{"compound": "GaAs (F-43m) with Cd on 3.7% of the Ga sites (8.1×10²⁰ cm⁻³)", "system": "periodic array of neutral dopants, at the undoped r2SCAN lattice, no spin-orbit coupling", "method": "HSE06 on r2SCAN geometries", "remark": "not checked against measurements", "Fermi level below the valence band edge (undoped host with as many holes in jellium) [eV]": 0.264}
{"compound": "heavily In-doped Si3Ge (P-4m2) with 2.08% substitution on the Ge sublattice (2.5×10²⁰ cm⁻³)", "system": "ordered alloy, neutral dopants in a periodic supercell, undoped r2SCAN lattice parameters, without SOC", "method": "LAK on r2SCAN geometries", "remark": "not checked against measurements", "Fermi level below the valence band edge [eV]": 0.168, "Fermi level below the conduction band edge [eV]": 1.006}
{"compound": "InP (space group F-43m) doped with 6.1×10²⁰ cm⁻³ Si occupying 3.12% of the P sublattice", "system": "periodic dopant array, charge state q = 0, cell fixed to the undoped r2SCAN+rVV10 lattice, no SOC", "method": "LAK on r2SCAN geometries", "remark": "not checked against measurements", "Fermi level below the valence band edge [eV]": 0.141, "Fermi level below the conduction band edge [eV]": 1.667}
{"compound": "WSe2 (2H polytype, P63/mmc) containing 3.2×10²⁰ Nb atoms per cm³ on 2% of its W lattice sites", "system": "bulk layered host at its undoped r2SCAN+rVV10 lattice constants, regularly spaced neutral dopants, without spin-orbit effects", "method": "LAK on r2SCAN+rVV10 geometries", "remark": "not checked against measurements; the sampled k-points may miss some valleys", "Fermi level below the valence band edge (undoped host with as many holes in jellium) [eV]": 0.207}
{"compound": "2H-MoSe2 (P63/mmc) with Nb on 4.17% of the Mo sites (6.7×10²⁰ cm⁻³)", "system": "bulk layered crystal, periodic array of neutral dopants, at the undoped r2SCAN+rVV10 lattice, no spin-orbit coupling", "method": "TASK on r2SCAN+rVV10 geometries", "remark": "not checked against measurements; the sampled k-points may miss some valleys", "Fermi level below the valence band edge [eV]": 0.263, "Fermi level below the conduction band edge [eV]": 1.442}
{"compound": "InAs (F-43m) with Cd on 6.25% of the In sites (1.1×10²¹ cm⁻³)", "system": "periodic array of neutral dopants, at the undoped r2SCAN+rVV10 lattice, no spin-orbit coupling", "method": "DFT (r2SCAN)", "remark": "not checked against measurements", "Fermi level below the valence band edge [eV]": 0.263, "Fermi level below the conduction band edge [eV]": 0.408}
{"compound": "Al-doped 4H-SiC (P6₃mc, 1.56% of Si sites substituted, 7.6×10²⁰ cm⁻³)", "system": "periodic neutral impurity centers of 3m symmetry, hexagonal site with a first shell of 4 C, pristine r2SCAN lattice vectors, non-SOC calculation", "method": "DFT (r2SCAN)", "remark": "not checked against measurements; another form is close in energy, and other methods may prefer it", "Fermi level below the valence band edge (undoped host with as many holes in rigid bands) [eV]": 0.135, "density of states at the Fermi level (undoped host with as many holes in rigid bands) [per eV per cm³]": 8.5e+21}
{"compound": "crystalline silicon (Fd-3m) with 7.7×10²⁰ cm⁻³ of indium impurities occupying 1.56% of the lattice sites", "system": "periodic dopants in the neutral charge state, lattice vectors of the r2SCAN-relaxed undoped host, spin-orbit effects omitted", "method": "TASK on r2SCAN geometries", "remark": "not checked against measurements", "Fermi level below the valence band edge (undoped host with as many holes in rigid bands) [eV]": 0.290, "density of states at the Fermi level (undoped host with as many holes in rigid bands) [per eV per cm³]": 4.2e+21}
{"compound": "InAs (space group F-43m) doped with 6.6×10²⁰ cm⁻³ Mg occupying 3.7% of the In sublattice", "system": "periodic dopant array, charge state q = 0, cell fixed to the undoped r2SCAN+rVV10 lattice, no SOC", "method": "LAK on r2SCAN geometries", "remark": "not checked against measurements", "Fermi level below the valence band edge [eV]": 0.187, "Fermi level below the conduction band edge [eV]": 0.837}
{"compound": "InP (F-43m) with Be on 6.25% of the In sites (1.2×10²¹ cm⁻³)", "system": "periodic array of neutral dopants, at the undoped r2SCAN+rVV10 lattice, no spin-orbit coupling", "method": "TASK on r2SCAN geometries", "remark": "not checked against measurements", "Fermi level below the valence band edge (undoped host with as many holes in rigid bands) [eV]": 0.286, "density of states at the Fermi level (undoped host with as many holes in rigid bands) [per eV per cm³]": 6.8e+21}
{"compound": "Ga-doped 4H-SiC (P6₃mc, 1.56% of Si sites substituted, 7.6×10²⁰ cm⁻³)", "system": "periodic neutral impurity centers of 3m symmetry, hexagonal site with a first shell of 4 C, pristine r2SCAN lattice vectors, non-SOC calculation", "method": "HSE06 on r2SCAN geometries", "remark": "not checked against measurements; another form is close in energy, and other methods may prefer it", "Fermi level below the valence band edge (undoped host with as many holes in rigid bands) [eV]": 0.139, "density of states at the Fermi level (undoped host with as many holes in rigid bands) [per eV per cm³]": 8.2e+21}
{"compound": "SiGe:Ga (F-43m, [Ga] = 1.5×10²¹ cm⁻³, 6.25% of the Ge sublattice)", "system": "ordered alloy, neutral dopants in a periodic supercell, undoped r2SCAN lattice parameters, without SOC", "method": "TASK on r2SCAN geometries", "remark": "not checked against measurements", "Fermi level below the valence band edge (undoped host with as many holes in rigid bands) [eV]": 0.501, "density of states at the Fermi level (undoped host with as many holes in rigid bands) [per eV per cm³]": 5e+21}
{"compound": "crystalline silicon (Fd-3m) with 9.2×10²⁰ cm⁻³ of indium impurities occupying 1.85% of the lattice sites", "system": "periodic dopants in the neutral charge state, lattice vectors of the r2SCAN-relaxed undoped host, spin-orbit effects omitted", "method": "DFT (r2SCAN)", "remark": "not checked against measurements; the Fermi level is uncertain", "Fermi level below the valence band edge [eV]": 0.294, "Fermi level below the conduction band edge [eV]": 0.829}
{"compound": "GaAs:Cd (F-43m, [Cd] = 1.4×10²¹ cm⁻³, 6.25% of the Ga sublattice)", "system": "periodic dopants in the neutral charge state, lattice vectors of the r2SCAN-relaxed undoped host, spin-orbit effects omitted", "method": "TASK on r2SCAN geometries", "remark": "not checked against measurements", "Fermi level below the valence band edge (undoped host with as many holes in jellium) [eV]": 0.362}
{"compound": "SiGe (F-43m) with In on 0.926% of the Ge sites (2.2×10²⁰ cm⁻³)", "system": "ordered alloy, periodic array of neutral dopants, at the undoped r2SCAN lattice, no spin-orbit coupling", "method": "DFT (r2SCAN)", "remark": "not checked against measurements", "Fermi level below the valence band edge (undoped host with as many holes in rigid bands) [eV]": 0.137, "density of states at the Fermi level (undoped host with as many holes in rigid bands) [per eV per cm³]": 2.5e+21}
{"compound": "2H-MoTe2 (P63/mmc) with Ta on 12.5% of the Mo sites (1.6×10²¹ cm⁻³)", "system": "bulk layered crystal, periodic array of neutral dopants, at the undoped r2SCAN+rVV10 lattice, no spin-orbit coupling", "method": "TASK on r2SCAN+rVV10 geometries", "remark": "not checked against measurements; the sampled k-points may miss some valleys", "Fermi level below the valence band edge (undoped host with as many holes in jellium) [eV]": 0.234}
{"compound": "InP (space group F-43m) doped with 6.1×10²⁰ cm⁻³ C occupying 3.12% of the P sublattice", "system": "periodic dopant array, charge state q = 0, cell fixed to the undoped r2SCAN+rVV10 lattice, no SOC", "method": "LAK on r2SCAN geometries", "remark": "not checked against measurements", "Fermi level below the valence band edge (undoped host with as many holes in jellium) [eV]": 0.165}
{"compound": "Al-substituted Si3Ge (P-4m2, 4.17% of the Si sublattice, dopant concentration 1.5×10²¹ cm⁻³)", "system": "ordered alloy, periodic array of neutral dopants, site beside 2 Si and 2 Ge, at the undoped r2SCAN lattice, site symmetry mm2, no spin-orbit coupling", "method": "LAK on r2SCAN geometries", "remark": "not checked against measurements; another form is close in energy, and other methods may prefer it", "Fermi level below the valence band edge (undoped host with as many holes in rigid bands) [eV]": 0.422, "density of states at the Fermi level (undoped host with as many holes in rigid bands) [per eV per cm³]": 6e+21}
{"compound": "heavily B-doped Si3Ge (P-4m2) with 0.694% substitution on the Si sublattice (2.5×10²⁰ cm⁻³)", "system": "ordered alloy, periodic array of neutral dopants, site beside 4 Si, at the undoped r2SCAN lattice, site symmetry -42m, no spin-orbit coupling", "method": "LAK on r2SCAN geometries", "remark": "not checked against measurements; another form is close in energy, and other methods may prefer it", "Fermi level below the valence band edge (undoped host with as many holes in jellium) [eV]": 0.143}
{"compound": "InAs (space group F-43m) doped with 2.8×10²⁰ cm⁻³ Cd occupying 1.56% of the In sublattice", "system": "periodic dopant array, charge state q = 0, cell fixed to the undoped r2SCAN+rVV10 lattice, no SOC", "method": "LAK on r2SCAN geometries", "remark": "not checked against measurements", "Fermi level below the valence band edge (undoped host with as many holes in jellium) [eV]": 0.111}
{"compound": "B-doped 4H-SiC (P6₃mc, 1.56% of Si sites substituted, 7.6×10²⁰ cm⁻³)", "system": "periodic neutral impurity centers of 3m symmetry, hexagonal site with a first shell of 4 C, pristine r2SCAN lattice vectors, non-SOC calculation", "method": "LAK on r2SCAN geometries", "remark": "not checked against measurements; another form is close in energy, and other methods may prefer it", "Fermi level below the valence band edge (undoped host with as many holes in rigid bands) [eV]": 0.137, "density of states at the Fermi level (undoped host with as many holes in rigid bands) [per eV per cm³]": 8.4e+21}
{"compound": "WS2 (2H polytype, P63/mmc) containing 5.7×10²⁰ N atoms per cm³ on 1.56% of its S lattice sites", "system": "bulk layered host at its undoped r2SCAN+rVV10 lattice constants, regularly spaced neutral dopants, without spin-orbit effects", "method": "TASK on r2SCAN+rVV10 geometries", "remark": "not checked against measurements", "Fermi level below the valence band edge (undoped host with as many holes in jellium) [eV]": 0.371}
{"compound": "2H-MoSe2 (P63/mmc) doped on the Mo site to Nb/(Nb + Mo) = 12.5% (2.0×10²¹ cm⁻³)", "system": "bulk layered host at its undoped r2SCAN+rVV10 lattice constants, regularly spaced neutral dopants, without spin-orbit effects", "method": "HSE06 on r2SCAN+rVV10 geometries", "remark": "not checked against measurements; the sampled k-points may miss some valleys", "Fermi level below the valence band edge (undoped host with as many holes in jellium) [eV]": 0.482}
{"compound": "Ge (Fd-3m) with Al on 0.781% of the Ge sites (3.4×10²⁰ cm⁻³)", "system": "periodic array of neutral dopants, at the undoped r2SCAN lattice, no spin-orbit coupling, conduction band edge taken at L", "method": "LAK on r2SCAN geometries", "remark": "not checked against measurements", "Fermi level below the valence band edge (undoped host with as many holes in jellium) [eV]": 0.208}
{"compound": "GaAs (space group F-43m) doped with 3.4×10²⁰ cm⁻³ Mg occupying 1.56% of the Ga sublattice", "system": "periodic dopants in the neutral charge state, lattice vectors of the r2SCAN-relaxed undoped host, spin-orbit effects omitted", "method": "LAK on r2SCAN geometries", "remark": "not checked against measurements", "Fermi level below the valence band edge [eV]": 0.135, "Fermi level below the conduction band edge [eV]": 1.547}
{"compound": "MoSe2 (2H polytype, P63/mmc) containing 6.7×10²⁰ Ta atoms per cm³ on 4.17% of its Mo lattice sites", "system": "bulk layered host at its undoped r2SCAN+rVV10 lattice constants, regularly spaced neutral dopants, without spin-orbit effects", "method": "r2SCAN on r2SCAN+rVV10 geometries", "remark": "not checked against measurements", "Fermi level below the valence band edge (undoped host with as many holes in rigid bands) [eV]": 0.287, "density of states at the Fermi level (undoped host with as many holes in rigid bands) [per eV per cm³]": 3.8e+21}
{"compound": "SiGe (space group F-43m) doped with 2.2×10²⁰ cm⁻³ Al occupying 0.926% of the Si sublattice", "system": "ordered alloy, neutral dopants in a periodic supercell, undoped r2SCAN lattice parameters, without SOC", "method": "DFT (r2SCAN)", "remark": "not checked against measurements", "Fermi level below the valence band edge [eV]": 0.132, "Fermi level below the conduction band edge [eV]": 0.885}
{"compound": "heavily B-doped Si3Ge (P-4m2) with 2.08% substitution on the Si sublattice (7.5×10²⁰ cm⁻³)", "system": "ordered alloy, periodic array of neutral dopants, site beside 4 Si, at the undoped r2SCAN lattice, site symmetry -42m, no spin-orbit coupling", "method": "LAK on r2SCAN geometries", "remark": "not checked against measurements; another form is close in energy, and other methods may prefer it", "Fermi level below the valence band edge (undoped host with as many holes in rigid bands) [eV]": 0.279, "density of states at the Fermi level (undoped host with as many holes in rigid bands) [per eV per cm³]": 4.5e+21}
{"compound": "SiGe (F-43m) with B on 1.56% of the Si sites (3.7×10²⁰ cm⁻³)", "system": "ordered alloy, periodic array of neutral dopants, at the undoped r2SCAN lattice, no spin-orbit coupling", "method": "LAK on r2SCAN geometries", "remark": "not checked against measurements", "Fermi level below the valence band edge [eV]": 0.186, "Fermi level below the conduction band edge [eV]": 1.286}
{"compound": "Si3Ge (P-4m2) with In on 2.08% of the Si sites (7.5×10²⁰ cm⁻³)", "system": "ordered alloy, periodic array of neutral dopants, site beside 2 Si and 2 Ge, at the undoped r2SCAN lattice, site symmetry mm2, no spin-orbit coupling", "method": "LAK on r2SCAN geometries", "remark": "not checked against measurements; another form is close in energy, and other methods may prefer it", "Fermi level below the valence band edge (undoped host with as many holes in jellium) [eV]": 0.278}
{"compound": "SiGe:Ga (F-43m, [Ga] = 1.5×10²¹ cm⁻³, 6.25% of the Si sublattice)", "system": "ordered alloy, neutral dopants in a periodic supercell, undoped r2SCAN lattice parameters, without SOC", "method": "TASK on r2SCAN geometries", "remark": "not checked against measurements", "Fermi level below the valence band edge [eV]": 0.471, "Fermi level below the conduction band edge [eV]": 1.490}
{"compound": "WS2 (2H polytype, P63/mmc) containing 5.7×10²⁰ Nb atoms per cm³ on 3.12% of its W lattice sites", "system": "bulk layered host at its undoped r2SCAN+rVV10 lattice constants, regularly spaced neutral dopants, without spin-orbit effects", "method": "HSE06 on r2SCAN+rVV10 geometries", "remark": "not checked against measurements", "Fermi level below the valence band edge (undoped host with as many holes in rigid bands) [eV]": 0.382, "density of states at the Fermi level (undoped host with as many holes in rigid bands) [per eV per cm³]": 2.5e+21}